{"formula": "BaCaAuAg", "sg": "F-43m", "xc": "DFT (r2SCAN)", "density ρ [g/cm^3]": 6.965, "average distance from each atom to its closest neighbor [Å]": 3.342, "a-axis length [Å]": 7.719, "avg. NN distance at the Ba site (8 neighbors) [Å]": 3.342}
{"formula": "NaCl-type SrO", "case": "[001], [110] shear strain component = +3.6%", "xc": "rigid-ion Morse (force field)", "strain energy [meV/atom]": 1.957, "shear stress [GPa]": 1.024}
{"formula": "LiCo2GaSe4", "sg": "I-42m", "xc": "WC", "magnetic moment per atom [Bohr magnetons per atom]": 0.00}
{"formula": "AlB2N3", "sg": "Imm2", "case": "(010) biaxial strain, ε = +2%", "xc": "HSE06+BSE", "BSE refractive index at 589 nm": 2.216}
{"formula": "CaY2InO", "sg": "P4/mmm", "xc": "rSCAN", "calculated band gap [eV]": 0.00}
{"formula": "BaAg2InSn", "sg": "Imm2", "xc": "HSEsol", "calculated band gap [eV]": 0.00}
{"formula": "Hf4AgSnN2", "sg": "P-6m2", "xc": "DFT (PBEsol)", "elastic stiffness constant C33 [GPa]": 262.0, "elastic stiffness constant C44 [GPa]": 79.22, "polycrystalline Poisson's ratio ν (Hill average)": 0.293, "polycrystalline P-wave velocity [km/s]": 4.616, "S-wave velocity of the polycrystalline material [km/s]": 2.499, "Debye temperature (elastic) [K]": 329.6}
{"formula": "Cu3Si", "sg": "Pmm2", "xc": "DFT (r2SCAN)", "V/N [A^3/atom]": 11.7}